First-principles data

| Formula | Case | Method | Electronic density of states near the Fermi level (within about 0.2 eV) [states/eV per atom] |
|---|---|---|---|
| CaCo2P2 | (100) film, about 8 Å thick (on the ordered crystal's own axes), with Ba for the outermost Ca | DFT-LDA | 0.762 |